At the r2SCAN+rVV10 level, the band of the O-H stretch of hydrogen-bonded OH bonded to Si (the higher in wavenumber of 2 such; one mode per cell) at the reacting site after the step O-H* + SiMe3(NMe2) → O-SiMe3* + HNMe2 on α-quartz SiO2(0001) with 9.7 geminal silanols per nm² (1.4 nm² cell) (remark: not checked against measurements; the product may have lower forms) shows an I_IR per cell (E ⊥ surface) of 1.1 km/mol. At the rev-vdW-DF2 level, the band of the Si-H stretch of SiH bonded to three Si (5 modes per cell) at the reacting site before the step Si-H* + Hf(MeCp)2Me(OMe) → Si-Hf(MeCp)2(OMe)* + CH4 on (2×1)-reconstructed Si(100) surface with each dimer atom capped by a single H (1.2 nm² cell) (remark: not checked against measurements) shows an I_IR per cell (E ⊥ surface) of 86 km/mol. At the DFT (PBEsol) level, the band of the rock of CH3 bonded to three Mo (mixed with the torsion of CH3 bonded to three Mo; the lower in wavenumber of 2 such; one mode per cell) at the reacting site after the step AlMe3 → AlMe2* + Me* on adsorbate-free Mo(110) (1.1 nm² cell) (remark: not checked against measurements; the product may have lower forms) shows an I_IR per cell (E ⊥ surface) of 0.0 km/mol. According to DFT (PBEsol), the band of the antisymmetric C-H stretch of CH3 bonded to Si (6 modes per cell) at the reacting site after the step SiMe3(NMe2) → SiMe3* + NMe2* on adsorbate-free Ag(111) (1.2 nm² cell) (remark: not checked against measurements; the product may have lower forms) has an I_IR per cell (E ⊥ surface) of 14 km/mol. According to rev-vdW-DF2, the band of the C-H stretch of CH bonded to two C and Ru (5 modes per cell) at the reacting site after the step O-H* + RuCp2 → O-Ru(C5H5)* + CpH on hydroxylated m-HfO2(-111) with 2.3 terminal and 2.3 bridging OH groups per nm² (1.3 nm² cell) (remark: not checked against measurements; the product may have lower forms) has an I_IR per cell (E ⊥ surface) of 2.3 km/mol. According to r2SCAN+rVV10, the band of the scissor of SiH2 bonded to two Ge (2 modes per cell) at the reacting site before the step H* + H* → H2(g) (with both atoms from the first of two neighbouring top atoms that aren't dimerised (SiH-H and SiH-H); each site atom also has an outer H) on H-covered Ge(001)-2×1, with its top layer of Si (2.6 nm² cell) (remark: not checked against measurements) has an I_IR per cell (E ⊥ surface) of 32 km/mol. At the DFT (PBEsol) level, the band of the antisymmetric C-H stretch of CH3 bonded to C (6 modes per cell) at the reacting site after the step O-H* + Si(OEt)4 → O-Si(OEt)3* + EtOH on amorphous InGaZnO4 with 6.9 OH/nm² (1.2 nm² cell) (remark: not checked against measurements; one small patch, and a learned potential made the glass; the product may have lower forms; rough, from few k-points) shows a sum of the two in-plane components of the infrared intensity per cell of 71 km/mol. At the DFT (PBEsol) level, the band of the Si-N stretch of NH2 bonded to Si (mixed with the motion of the slab's own bonds; 2 modes per cell) at the reacting site after the step N-H* + RuCp2 → N-Ru(C5H5)* + CpH on β-Si3N4(0001) with 6.0 NH2/nm² and 6.0 NH/nm² (1.5 nm² cell) (remark: not checked against measurements; the product may have lower forms; rough, from few k-points) shows a sum of the two in-plane components of the infrared intensity per cell of 190 km/mol. At the r2SCAN+rVV10 level, the band of the O-H stretch of hydrogen-bonded OH bonded to three Al (the higher in wavenumber of 2 such; one mode per cell) at the reacting site after the step O-H* + HfCl4 → O-HfCl3* + HCl on hydroxylated α-Al2O3(1-102), with 4.1 terminal OH and 4.1 bridging OH per nm² (1.2 nm² cell) (remark: not checked against measurements; the product may have lower forms) shows an I_IR per cell (E ⊥ surface) of 99 km/mol. At the r2SCAN+rVV10 level, the band of the O-H stretch of hydrogen-bonded OH bonded to two La and Mo (one mode per cell) at the reacting site after the step O-H* + MoO2Cl2 → O-MoO2Cl* + HCl on hydroxylated hexagonal La2O3(0001), with 10.0 OH per nm² (1.2 nm² cell) (remark: not checked against measurements; one of several forms of this termination; the product may have lower forms) shows an I_IR per cell (E ⊥ surface) of 0.0 km/mol.